Formula & Symmetry & System & Theory & Remark & Result \\
\hline
Lu$_3$ScS$_4$ & Pm$\bar{3}$m & neutral vacancy on the Sc sublattice, pure-element reservoirs, 32-atom supercell & r2SCAN & doubtful & defect formation enthalpy ΔH$_f$ 0.23 eV \\
LaCoSi & P4/nmm & (100) surface, 4.0 Å film & r2SCAN & - & specific surface energy 1.27 J/m² \\
zinc-blende gallium monoarsenide(110) & F$\bar{4}$3m & 10.1 Å thick layer & PBEsol & - & average nearest-neighbour interatomic distance 2.450 Å; vertical distance between the film's topmost and bottommost nuclei 8.521 Å; minimum nearest-neighbour distance 2.432 Å \\
WC-type niobium(III) nitride & - & O replacing N, substitution level 1/18 & PBEsol & - & ΔE$_{sub}$ -1.02 eV \\
ordered In$_{0.5}$Ga$_{0.5}$S$_{0.5}$Se$_{0.5}$ & P$\bar{6}$m2 & neutral interstitial Ga, pure-element reservoirs, 32-atom supercell & PBE+D3 & doubtful: it includes the strain energy of another functional's geometry & defect formation enthalpy ΔH$_f$ 1.37 eV \\
HfO2 & Pca21 & (100) surface, 10.4 Å film & PBEsol & - & average nearest-neighbour interatomic distance 1.994 Å; vertical distance between the film's topmost and bottommost nuclei 10.11 Å; minimum nearest-neighbour distance 1.952 Å \\
rock-salt cadmium monoxide & - & - & SCAN & - & electronic DOS in a window of about ±0.4 eV centered on the Fermi energy 0.255 states/eV per atom \\
Pb$_2$Sn$_2$S$_3$O & - & 2D form & PET-MAD-S 1.6 (machine-learned potential) & doubtful: the cell and its end members may not have kept one structure & E$_{mix}$ (reference: PbSnO$_2$ and PbSnS$_2$ sheets of the same type) 86.81 meV per atom \\
ZrSn$_3$Se$_8$ & P$\bar{3}$m1 & 2D form, 2L & PBE+D3(BJ) & - & ionization energy 5.97 eV \\
w-boron nitride(10$\bar{1}$0) & - & 13.2 Å thick layer & WC & - & ionization energy 6.46 eV \\
ordered Sc$_{0.5}$Al$_{0.5}$N & Pmmm & neutral vacancy on the Sc sublattice, biaxially strained by +1.6% in the (100) plane ({110} in cubic notation), cell of 64 atoms & r2SCAN+D3(BJ) & - & highest spin moment of any atom 0.208 μ_B \\
PbCdSeTe & R3m & neutral vacancy on the Te sublattice, pure-element reservoirs, 28-atom supercell & LDA & - & defect formation enthalpy ΔH$_f$ 1.67 eV \\
GaSe (gallium monoselenide) & - & 2D form & PBE+D4 & - & ionization energy 5.82 eV \\
WSeTe & P6$_3$mc & 2D form, 3L & HSE06 & doubtful & CBM depth below vacuum 5.08 eV \\
NbW$_3$Te$_4$Se$_4$ & - & 2D form & PBEsol & - & formation energy from the elements -0.39 eV/atom \\
Zr2CO & P4/mmm & - & r2SCAN & doubtful: it includes the strain energy of another functional's geometry & formation energy from the elements -1.92 eV/atom \\